DFT results

We ran PBEsol+DMFT at 600 K, paramagnetic on orthorhombic Ti2AcLaO6 (Imm2, #44) (double counting: following, kelvin: 600) and found that its DMFT gap in the paramagnetic phase is 0.0 eV, its ratio of the DMFT effective mass to the band mass is 2.1, its DMFT electronic specific heat coefficient per formula unit is 26.2 mJ/(mol K²), its max. long-lived local moment m_z (DMFT, PM phase) is 0.5 μB and its largest instantaneous local magnetic moment along one axis from DMFT is 1.35 μB.
We ran PBEsol+DMFT at 600 K with a fixed double counting, paramagnetic on BaCo2S2 (I4/mmm) (double counting: fixed, kelvin: 600) and found that its DMFT gap in the paramagnetic phase is 0.0 eV, its ratio of the DMFT effective mass to the band mass is 4.1, its DMFT electronic specific heat coefficient per formula unit is 93.0 mJ/(mol K²), its max. long-lived local moment m_z (DMFT, PM phase) is 1.4 μB and its largest instantaneous local magnetic moment along one axis from DMFT is 1.79 μB.
When O1-CoO2 (P-3m1) (double counting: following, kelvin: 600) is calculated with PBEsol+DMFT at 600 K, paramagnetic, the DMFT gap in the paramagnetic phase is 0.0 eV, the ratio of the DMFT effective mass to the band mass is 1.8, the DMFT electronic specific heat coefficient per formula unit is 16.3 mJ/(mol K²), the max. long-lived local moment m_z (DMFT, PM phase) is 0.6 μB and the largest instantaneous local magnetic moment along one axis from DMFT is 1.56 μB.
When rhombohedral Fe3Ni3O8 (R-3m, #166) (double counting: fixed, kelvin: 1200) is calculated with PBEsol+DMFT at 1200 K with a fixed double counting, paramagnetic, the DMFT gap in the paramagnetic phase is 0.0 eV, the max. long-lived local moment m_z (DMFT, PM phase) is 3.9 μB and the largest instantaneous local magnetic moment along one axis from DMFT is 3.98 μB.
We ran PBEsol+DMFT at 600 K with a fixed double counting, paramagnetic on Sr2Ni3 (P-3m1) (double counting: fixed, kelvin: 600) and found that its DMFT gap in the paramagnetic phase is 0.0 eV, its ratio of the DMFT effective mass to the band mass is 1.5, its DMFT electronic specific heat coefficient per formula unit is 13.3 mJ/(mol K²), its max. long-lived local moment m_z (DMFT, PM phase) is 0.1 μB and its largest instantaneous local magnetic moment along one axis from DMFT is 0.98 μB.
When rhombohedral CoBeO3 (R3m, #160) (double counting: following, kelvin: 600) is calculated with PBEsol+DMFT at 600 K, paramagnetic, the DMFT gap in the paramagnetic phase is 0.0 eV, the ratio of the DMFT effective mass to the band mass is 1.5, the DMFT electronic specific heat coefficient per formula unit is 19.8 mJ/(mol K²), the max. long-lived local moment m_z (DMFT, PM phase) is 0.5 μB and the largest instantaneous local magnetic moment along one axis from DMFT is 1.48 μB.
When L21 AlTiFe2 (double counting: fixed, kelvin: 600) is calculated with PBEsol+DMFT at 600 K with a fixed double counting, paramagnetic, the DMFT gap in the paramagnetic phase is 0.0 eV, the ratio of the DMFT effective mass to the band mass is 1.5, the DMFT electronic specific heat coefficient per formula unit is 20.8 mJ/(mol K²), the max. long-lived local moment m_z (DMFT, PM phase) is 0.5 μB and the largest instantaneous local magnetic moment along one axis from DMFT is 1.75 μB.
When gamma′-tetracobalt nitride (double counting: fixed, kelvin: 600) is calculated with PBEsol+DMFT at 600 K with a fixed double counting, paramagnetic, the DMFT gap in the paramagnetic phase is 0.0 eV, the max. long-lived local moment m_z (DMFT, PM phase) is 1.6 μB and the largest instantaneous local magnetic moment along one axis from DMFT is 1.90 μB.
We ran PBEsol+DMFT at 600 K with a fixed double counting, paramagnetic on orthorhombic Co5Y (Cmmm, #65) (double counting: fixed, kelvin: 600) and found that its DMFT gap in the paramagnetic phase is 0.0 eV, its ratio of the DMFT effective mass to the band mass is 2.2, its DMFT electronic specific heat coefficient per formula unit is 87.5 mJ/(mol K²), its max. long-lived local moment m_z (DMFT, PM phase) is 0.8 μB and its largest instantaneous local magnetic moment along one axis from DMFT is 1.60 μB.
When inverse Heusler AlMnTi2 (double counting: fixed, kelvin: 600) is calculated with PBEsol+DMFT at 600 K with a fixed double counting, paramagnetic, the DMFT gap in the paramagnetic phase is 0.0 eV, the max. long-lived local moment m_z (DMFT, PM phase) is 1.1 μB and the largest instantaneous local magnetic moment along one axis from DMFT is 2.49 μB.
When hollandite V4KO8 (double counting: following, kelvin: 600) is calculated with PBEsol+DMFT at 600 K, paramagnetic, the DMFT gap in the paramagnetic phase is 0.0 eV, the ratio of the DMFT effective mass to the band mass is 3.2, the DMFT electronic specific heat coefficient per formula unit is 116.6 mJ/(mol K²), the max. long-lived local moment m_z (DMFT, PM phase) is 1.1 μB and the largest instantaneous local magnetic moment along one axis from DMFT is 1.69 μB.
When BaCoO3 (P63/mmc) (double counting: following, kelvin: 600) is calculated with PBEsol+DMFT at 600 K, paramagnetic, the DMFT gap in the paramagnetic phase is 0.0 eV, the ratio of the DMFT effective mass to the band mass is 2.4, the DMFT electronic specific heat coefficient per formula unit is 48.6 mJ/(mol K²), the max. long-lived local moment m_z (DMFT, PM phase) is 0.8 μB and the largest instantaneous local magnetic moment along one axis from DMFT is 1.57 μB.
We ran PBEsol+DMFT at 600 K with a fixed double counting, paramagnetic on trigonal Ti3Cs2Te6 (P-31m, #162) (double counting: fixed, kelvin: 600) and found that its DMFT gap in the paramagnetic phase is 0.0 eV, its ratio of the DMFT effective mass to the band mass is 1.5, its DMFT electronic specific heat coefficient per formula unit is 34.5 mJ/(mol K²), its max. long-lived local moment m_z (DMFT, PM phase) is 0.5 μB and its largest instantaneous local magnetic moment along one axis from DMFT is 1.60 μB.
We ran PBEsol+DMFT at 600 K, paramagnetic on trigonal Mn2Zn7O9 (P31m, #157) (double counting: following, kelvin: 600) and found that its DMFT gap in the paramagnetic phase is 1.8 eV, its max. long-lived local moment m_z (DMFT, PM phase) is 4.8 μB and its largest instantaneous local magnetic moment along one axis from DMFT is 4.83 μB.
When rhombohedral RuLiO3 (R32, #155) (double counting: following, kelvin: 600) is calculated with PBEsol+DMFT at 600 K, paramagnetic, the DMFT gap in the paramagnetic phase is 0.0 eV, the ratio of the DMFT effective mass to the band mass is 1.5, the DMFT electronic specific heat coefficient per formula unit is 7.1 mJ/(mol K²), the max. long-lived local moment m_z (DMFT, PM phase) is 0.5 μB and the largest instantaneous local magnetic moment along one axis from DMFT is 1.79 μB.
When tetragonal Co4NaS4 (I4/m, #87) (double counting: fixed, kelvin: 600) is calculated with PBEsol+DMFT at 600 K with a fixed double counting, paramagnetic, the DMFT gap in the paramagnetic phase is 0.0 eV, the ratio of the DMFT effective mass to the band mass is 1.5, the DMFT electronic specific heat coefficient per formula unit is 22.3 mJ/(mol K²), the max. long-lived local moment m_z (DMFT, PM phase) is 0.3 μB and the largest instantaneous local magnetic moment along one axis from DMFT is 1.50 μB.
When monoclinic FeCoS4 (P21/c, #14) (double counting: fixed, kelvin: 600) is calculated with PBEsol+DMFT at 600 K with a fixed double counting, paramagnetic, the DMFT gap in the paramagnetic phase is 0.0 eV, the ratio of the DMFT effective mass to the band mass is 2.9, the DMFT electronic specific heat coefficient per formula unit is 34.3 mJ/(mol K²), the max. long-lived local moment m_z (DMFT, PM phase) is 0.8 μB and the largest instantaneous local magnetic moment along one axis from DMFT is 1.49 μB.
When Co2SiO4 (I-42d) (double counting: following, kelvin: 600) is calculated with PBEsol+DMFT at 600 K, paramagnetic, the DMFT gap in the paramagnetic phase is 4.7 eV, the max. long-lived local moment m_z (DMFT, PM phase) is 2.9 μB and the largest instantaneous local magnetic moment along one axis from DMFT is 2.90 μB.
When NbCo7 (Fm-3m) (double counting: fixed, kelvin: 600) is calculated with PBEsol+DMFT at 600 K with a fixed double counting, paramagnetic, the DMFT gap in the paramagnetic phase is 0.0 eV, the ratio of the DMFT effective mass to the band mass is 1.9, the DMFT electronic specific heat coefficient per formula unit is 66.2 mJ/(mol K²), the max. long-lived local moment m_z (DMFT, PM phase) is 0.7 μB and the largest instantaneous local magnetic moment along one axis from DMFT is 1.73 μB.
We ran PBEsol+DMFT at 600 K, paramagnetic on triclinic Ni2BaGe2O8 (P-1, #2) (double counting: following, kelvin: 600) and found that its DMFT gap in the paramagnetic phase is 0.3 eV, its max. long-lived local moment m_z (DMFT, PM phase) is 1.0 μB and its largest instantaneous local magnetic moment along one axis from DMFT is 1.33 μB.
We ran PBEsol+DMFT at 600 K with a fixed double counting, paramagnetic on hexagonal TcSr3N3 (P63/m, #176) (double counting: fixed, kelvin: 600) and found that its DMFT gap in the paramagnetic phase is 0.0 eV, its max. long-lived local moment m_z (DMFT, PM phase) is 0.9 μB and its largest instantaneous local magnetic moment along one axis from DMFT is 1.84 μB.
When NaMnF4 (C2/m) (double counting: following, kelvin: 600) is calculated with PBEsol+DMFT at 600 K, paramagnetic, the DMFT gap in the paramagnetic phase is 3.3 eV, the max. long-lived local moment m_z (DMFT, PM phase) is 3.9 μB and the largest instantaneous local magnetic moment along one axis from DMFT is 3.98 μB.
When rhombohedral vanadium(II) oxide (R-3, #148) (double counting: following, kelvin: 600) is calculated with PBEsol+DMFT at 600 K, paramagnetic, the DMFT gap in the paramagnetic phase is 0.0 eV, the ratio of the DMFT effective mass to the band mass is 3.7, the DMFT electronic specific heat coefficient per formula unit is 13.4 mJ/(mol K²), the max. long-lived local moment m_z (DMFT, PM phase) is 1.4 μB and the largest instantaneous local magnetic moment along one axis from DMFT is 2.17 μB.
When orthorhombic CoRbS2 (Cmcm, #63) (double counting: following, kelvin: 600) is calculated with PBEsol+DMFT at 600 K, paramagnetic, the DMFT gap in the paramagnetic phase is 0.0 eV, the ratio of the DMFT effective mass to the band mass is 2.4, the DMFT electronic specific heat coefficient per formula unit is 29.7 mJ/(mol K²), the max. long-lived local moment m_z (DMFT, PM phase) is 1.3 μB and the largest instantaneous local magnetic moment along one axis from DMFT is 2.04 μB.